Calculated properties

PBEsol run on monoclinic In3Al2P3Sb2 (Cm, No. 8) finished: heat of formation = -0.21 eV atom⁻¹
HSE06 run on MgCd3Ti4N8 (P1) finished: heat of formation = -0.95 eV atom⁻¹
optPBE-vdW run on rhombohedral CuMnNiGeO6 (R3, No. 146) (remark: not the ground state; doubtful: it includes the strain energy of another functional's geometry) finished: heat of formation = -1.37 eV atom⁻¹
LDA run on monoclinic HfZrMoO6 (Cm, No. 8) (remark: doubtful: it includes the strain energy of another functional's geometry) finished: heat of formation = -3.22 eV atom⁻¹
LDA run on monoclinic NbSn3S8 (P2/m, No. 10), nanosheet, 1 layer (remark: doubtful: it includes the strain energy of another functional's geometry) finished: heat of formation = -0.59 eV atom⁻¹
N12 run on rhombohedral Y2ScAlO6 (R-3, No. 148) (remark: doubtful: it includes the strain energy of another functional's geometry) finished: heat of formation = -3.35 eV atom⁻¹
r2SCAN+D3(BJ) run on Ag2SiS3 (P21/c) (remark: doubtful: it includes the strain energy of another functional's geometry) finished: heat of formation = -0.51 eV atom⁻¹
GAM run on monoclinic AgNb3O8 (Cm, No. 8) (remark: doubtful: it includes the strain energy of another functional's geometry) finished: heat of formation = -1.98 eV atom⁻¹
r2SCAN+rVV10 run on orthorhombic Fe3NiB2 (Fmm2, No. 42) (remark: doubtful: it includes the strain energy of another functional's geometry) finished: heat of formation = -0.24 eV atom⁻¹
MACE-MPA-0 (machine-learned potential) run on rhombohedral Y4N3 (R-3m, No. 166) finished: heat of formation = -1.49 eV atom⁻¹
rev-vdW-DF2 run on orthorhombic La2Cu4GeSbP2 (I212121, No. 24) (remark: doubtful: it includes the strain energy of another functional's geometry) finished: heat of formation = -0.67 eV atom⁻¹
SCAN run on Zn2STe (R3m) (remark: doubtful: it includes the strain energy of another functional's geometry) finished: heat of formation = -0.63 eV atom⁻¹
BLYP run on tetragonal Ba2Au3Zn4Ge (P-4m2, No. 115) (remark: doubtful: it includes the strain energy of another functional's geometry) finished: heat of formation = -0.52 eV atom⁻¹
PET-OMat-S (machine-learned potential) run on cubic Ni6Zn2N (Fm-3m, No. 225) finished: heat of formation = -0.20 eV atom⁻¹
PBEsol run on rhombohedral CaNiO3 (R-3c, No. 167) finished: heat of formation = -1.65 eV atom⁻¹
PET-MAD-S 1.6+D3(BJ) (machine-learned potential) run on monoclinic germanium(IV) sulfide (P21/c, No. 14) finished: heat of formation = -0.48 eV atom⁻¹; vs experiment: GeS2 (phase not stated): formation enthalpy = -125.4 kJ/mol (298 K)